Calculated properties

monoclinic Y2TaNbO8 (No. 5) | HSE06 | calculated band-gap energy: 5.35 eV